Computed values

When a free-standing (001) film of 10 cation layers cut from rutile (P42/mnm) GeO2 (2×2 cell, with 4 H2O taken up on each face per 78 Å² cell) is calculated with LDA on r2SCAN+rVV10 geometries (remark: not checked against measurements; sensitive to the arrangement of H), the magnitude of the difference between its faces' vacuum levels is 0.00 eV.